We ran HISS on AlTl₃In₃As₇ (R3m, no. 160) and found that its theoretical Eg is 0.00 eV.

When magnesium chromate (Cmcm, no. 63) is calculated with r2SCAN, the heat of formation is -2.23 eV atom⁻¹. Experiment gives MgCrO4 (phase not stated) a formation enthalpy of -318.3 kcal/mol.

When Ir2NiGa (P4/mmm) is calculated with HSE06, the lowest zone-centre optic mode frequency (negative when imaginary) is 86.13 cm-1.

When Ca2SnTe3 (Immm) (+2% uniaxial strain along [010]) is calculated with PET-OMAD-S (machine-learned potential), the energy difference ΔE with respect to the unstrained lattice is 3.711 meV atom⁻¹ and the σ (uniaxial, tension positive) is 1.828 GPa.

We ran PBEsol on Sr3PbSe4 (P4/mmm) (-1% biaxial strain in the (001) plane) (remark: doubtful) and found that its relative permittivity εr (electronic contribution, averaged over directions) is 8.304 and its directionally averaged long-wavelength refractive index is 2.882.

We ran WC on Sr₂Ba₂SSe₃ (Pmmm, no. 47) (remark: doubtful) and found that its electron band mass is 0.39 m0.

When B₂AsSb (R3m, no. 160) is calculated with PET-OMAD-S (machine-learned potential), the volume per atom is 15.7 Å³/atom.

We ran r2SCAN on Zn2Si2PAs3 (C2) and found that its ε(0) is 12.2.